* GeSe in the amorphous state, reaction Ge-Ge + H2 → Ge-H + H-Ge of one molecule with one Ge-Ge bond, at one 2.7 Å bond picked for a low transition state, with the attacked Ge bonded to 3 Se and 1 Ge, and the leaving Ge to 2 Se and 2 Ge at angles of 101°, 113° and 127° to the bond, at the transition state: r²SCAN+rVV10 (remark: a learned potential made the glass; other bonds change too) QTAIM charge of the attacked Ge center 0.70 e, net Bader charge on the departing Ge 0.63 e, Bader charge of the molecule's attacking hydrogen -0.06 e, atoms-in-molecules (AIM) net charge of the transferred hydrogen 0.00 e